DFT results

The Mo_{Si} defect in 3C-silicon carbide (space group F-43m) (q = +2, without phonon-carrier scattering) was studied in HSE06 (partly with r²SCAN force constants) + T-matrix and Boltzmann transport (remark: the same calculation in r2SCAN missed its lab check on dopants that give free carriers; the defect's scattering is probably a little low; may not be converged in the phonon mesh; from a small supercell, whose images affect the defect strongly), where its κ_lat(300 K) at a defect concentration of 1×10¹⁷ cm⁻³ equals 538 W/(m K), its lattice thermal conductivity at 300 K for a defect concentration of 1 × 10¹⁸ cm⁻³ equals 511 W/(m K), its lattice heat conductivity for 1 × 10¹⁹ defects per cubic centimeter at 300 K equals 399 W/(m K) and its lattice heat conductivity for 1 × 10²⁰ defects per cubic centimetre at 300 K equals 206 W/(m K).
Within r²SCAN + T-matrix and Boltzmann transport, the Mg_{Ga} defect in monoclinic gallium oxide (octahedral Ga site, -1 charge state, free-carrier scattering neglected, defect concentration 1×10²⁰ cm⁻³, directionally averaged) (remark: this method missed its lab check on dopants that give free carriers; the defect's scattering is probably a little low) is found to have a kL (T = 300 K, boundary scattering length 20 nm) of 5.87 W/(m K), a kL (T = 300 K, boundary scattering length 100 nm) of 9.67 W/(m K) and a kL (T = 300 K, boundary scattering length 1000 nm) of 14.7 W/(m K).
Gd on C's site in C (space group Fd-3m) (charge -1, no free-carrier scattering, 1e20 defects/cm³) was studied in HSE06 (partly with r²SCAN force constants) + T-matrix and Boltzmann transport (remark: the same calculation in r2SCAN missed its lab check on dopants that give free carriers; from a small supercell, whose images affect the defect strongly), where its lattice thermal conductivity at 300 K with defect scattering from the mass difference only equals 536 W/(m K) and its κL (300 K, defect IFC perturbation only) equals 537 W/(m K).
Interstitial Fe in wurtzite AlN (space group P63mc) (neutral, 2 unpaired electrons, averaged over directions) was studied in PBEsol (partly with r²SCAN force constants) + T-matrix and Boltzmann transport (remark: the same calculation in r2SCAN missed its lab check; leaves out scattering by the defect's spin or reorientation), where its κ_lat(300 K) at a defect concentration of 1×10¹⁷ cm⁻³ equals 312 W/(m K), its lattice thermal conductivity at 300 K for a defect concentration of 1 × 10¹⁸ cm⁻³ equals 303 W/(m K), its lattice heat conductivity for 1 × 10¹⁹ defects per cubic centimeter at 300 K equals 247 W/(m K), its lattice heat conductivity for 1 × 10²⁰ defects per cubic centimetre at 300 K equals 123 W/(m K) and its phonon thermal conductivity at 300 K and a defect density of 1 × 10²¹ cm⁻³ equals 39.6 W/(m K).